First-principles data

a-HfO$_{2}$ with a surface OH coverage of 6.7 per nm², tetrakis(ethylmethylamido)hafnium adsorbed on a full inhibitor layer of acetylacetone (enol) (bound by Hacac + OH* → C5H7O2* + H2O; 3.3 per nm²), supercell area of 1.19 nm² | transition-state theory on r2SCAN+rVV10 (remark: not checked against measurements; crowded by its periodic images; one patch of a glass that a learned potential made; with estimated vibrations) | base-10 logarithm of the rate constant for desorption of the intact molecule in s⁻¹ at 150 °C 12.7